Compound, Space group, System, Theory, Remark, Result, measured
quaternary Heusler SnRhCoMn, -, -, r2SCAN meta-GGA, -, rigidity modulus 75 GPa; elastic modulus 196 GPa, -
Cu16Cd7GaO32, I-4, -, r2SCAN+U, -, ΔH_f -0.86 eV per atom, -
BiCuTe2 (bismuth copper telluride), "Pnma, no. 62", -, r2SCAN+rVV10, -, rigidity modulus 19 GPa; elastic modulus 49 GPa, -
SrCeO3 (strontium cerium oxide), "R-3, no. 148", -, "G₀W₀@r2SCAN, before the exciton", -, "computed E_g (G0W0, no excitonic correction) 5.17 eV", -
Pb3O4 (lead oxide), "P4_2/mbc, no. 135", C_{i}, "r2SCAN, against HSE06's band edges", -, "deepest defect transition level, from the nearer of the VBM and CBM 0.89 eV", -
TiNb2AlC2 (titanium niobium aluminum carbide), "P6_3/mmc, no. 194", -, r2SCAN meta-GGA, -, ΔH_f -0.76 eV per atom, -
Th-Sc compound ThSc2, "Cmcm, no. 63", -, r2SCAN meta-GGA, 49% if the elements aren't told apart, area fraction of the dominant facet family in the Wulff shape 34 %, -
NbSiSb, "P4/nmm, no. 129", -, r2SCAN meta-GGA, -, cell volume per atom 18.3 Å³/atom, -
zinc-blende CdSe, F-43m, (110) surface, "HSE06, as a correction to r2SCAN+rVV10", -, "IP (HSE06) 6.23 eV; EA (HSE06, most stable surface) 4.65 eV", "CdSe (P63mc): electron affinity 4.95 eV (approximate value); CdSe (wurtzite, P63mc): ionisation energy 6.62 eV ((110) face, photothreshold)"
CdHgSeS, "R3m, no. 160", O_{i}, "the study of a defect (r2SCAN, against HSE06's band edges)", -, "defect formation energy E_f (E_F at midgap, most favorable chemical potentials) 1.93 eV; ΔE_f of the interstitial (E_F at mid-gap, μ of the pure element) 0.04 eV", -
CsLiZn3O4 (cesium lithium zinc oxide), "Cm, no. 8", (010) slab, r2SCAN meta-GGA, -, ionisation energy 4.74 eV, -
Ca2TaMoO6 (calcium tantalum molybdenum oxide), "P2_1/m, no. 11", -, r2SCAN+U+rVV10, -, ΔH_f -3.08 eV per atom, -
Zn7Cd8PtSi16P32, "I-4, no. 82", -, r2SCAN meta-GGA, -, cell volume per atom 20.0 Å³/atom, -
CaIn2O4, Fd-3m, -, r2SCAN meta-GGA, -, cell volume per atom 14.3 Å³/atom, -
Zn15Ti16SnO48 (zinc titanium tin oxide), "R3, no. 146", -, r2SCANh, the magnetic order is undecided, magnetic moment 0.03 μ_B/atom, -
SiSe, "Pmna, no. 53", -, r2SCAN+rVV10, -, cell volume per atom 26.5 Å³/atom, -